DFT results

We ran HSE06 on the (100) surface of Au3Ag5 [I-4m2] (8.1 Å film) (remark: doubtful: it includes the strain energy of another functional's geometry) and found that its surface energy γ is 0.91 J/m2.
When the (010) surface plane of orthorhombic Cu₂CdGeSe₄ (13.7 Å thick) is calculated with r2SCAN, the surface energy γ is 0.52 J/m2.